Calculated properties

At the WC level, Sc4IrAu (P4/mmm) (remark: doubtful: it includes the strain energy of another functional's geometry) shows a formation energy of -0.6 eV/atom.
At the DFT-r2SCAN level, MgIn2Se4 (I-42m) shows a formation energy of -0.9 eV/atom.
At the N12 level, Zr2TaRu6In3 (Cmmm) shows a formation energy of -0.4 eV/atom.
At the PET-OMat-S (machine-learned potential) level, InGa3Al2As6 (P3m1) shows a formation energy of -0.3 eV/atom.
According to MACE-MPA-0 (machine-learned potential), Ge3SnO6 (R-3) has a formation energy of -1.4 eV/atom.
At the vdW-DF2 level, Ti3NbCN3 (P4mm) shows a formation energy of -1.3 eV/atom.
At the PET-MAD-S 1.6 (machine-learned potential) level, Cs3KRb2Au3Cl3 (Cm) shows a formation energy of -1.2 eV/atom.
At the DFT-r2SCAN level, Sr2PdPtSb2 (Pc) shows a formation energy of -1.1 eV/atom.
According to DFT-HSE06, kesterite Ag2ZnSiS4 has a formation energy of -0.6 eV/atom.
According to TPSS, HfZr2GeO8 (C2/m) (remark: doubtful: it includes the strain energy of another functional's geometry) has a formation energy of -3.0 eV/atom.
At the r2SCAN+rVV10 level, scandium vanadate (Cmcm) shows a formation energy of -3.2 eV/atom.
At the DFT-r2SCAN level, Hf3FeCo2Pt6 (C2/m) shows a formation energy of -0.8 eV/atom.